Simulation summary

| compound | system | method | remark | change in E_ads with respect to the pristine surface (positive = less strongly bound) [eV] |
|---|---|---|---|---|
| SiH₂Cl on tetragonal MoSi₂(112), Si-terminated, precovered with (CH₃)₃CN (2.4 nm⁻²) | slab cell with a surface area of 1.65 nm² | r2SCAN+rVV10//rev-vdW-DF2 | the same calculation in rev-vdW-DF2 missed its lab check on clean surfaces; an adsorbed state may be short-lived; the clean surface's cell may differ in width | 0.31 |
| atomic O adsorbed on Mo(321) precovered with 13.2 O per nm² | 1.67 nm² cell | rev-vdW-DF2 | this method missed its lab check on clean surfaces; the layer rearranges into a lower form than its reference; the clean surface's cell may differ in width | -0.07 |